{"formula": "orthorhombic In5As2PSO2", "sg": "Pmm2", "xc": "PBE0-1/3", "remark": "doubtful: it includes the strain energy of another functional's geometry", "mixing enthalpy with respect to Pmm2 In5As3SO2 and Pmm2 In5P3SO2 [meV per atom]": 7.162}